First-principles data

| Crystal | Case | Theory | Remark | Anisotropic ¹⁹³Ir hyperfine constant b (A∥ = a + 2b) [MHz] |
|---|---|---|---|---|
| sapphire (Al2O3) | iridium on the aluminum site, charge -1, spin 1/2, about C1 symmetry, nucleus: Ir with 6 O at 2.04 to 2.27 Å, part of the defect and with the most spin | hybrid DFT (HSE06) | transition-metal guests' couplings missed their lab check; the orbital term is left out, and may be large; the isotropic part lacks core polarization; in a test radical the isotropic part was over 25% off the all-electron value | 21.1 |
| beta-N4Si3 | interstitial iridium, charge +1, spin 1, about S6 symmetry, nucleus: Ir with 6 N at 2.46 Å and 6 Si at 2.81 Å, part of the defect and with the most spin | r2SCAN on HSE06 geometries | transition-metal guests' couplings missed their lab check; the orbital term is left out, and may be large; the isotropic part lacks core polarization; in a test radical the isotropic part was over 25% off the all-electron value | -6.32 |
| GaN | iridium on the gallium site, charge +1, spin 1/2, about Cs symmetry, nucleus: Ir with 4 N at 1.97 to 2.00 Å, part of the defect and with the most spin | r2SCAN on HSE06 geometries | transition-metal guests' couplings missed their lab check; the orbital term is left out, and may be large; the isotropic part lacks core polarization; in a test radical the isotropic part was over 25% off the all-electron value | 22.0 |
| rutile O2Ti | iridium on the titanium site, charge +1, spin 1, about D2h symmetry, nucleus: Ir with 6 O at 1.91 to 1.97 Å, part of the defect and with the most spin | r2SCAN on HSE06 geometries | transition-metal guests' couplings missed their lab check; the orbital term is left out, and may be large; the isotropic part lacks core polarization; in a test radical the isotropic part was over 25% off the all-electron value | 8.75 |
| AlN | iridium on the aluminum site, charge +1, spin 1/2, about C1 symmetry, nucleus: Ir with 4 N at 1.97 to 2.06 Å, part of the defect and with the most spin | DD-PBE0 on HSE06 geometries | transition-metal guests' couplings missed their lab check; the orbital term is left out, and may be large; the isotropic part lacks core polarization | 24.6 |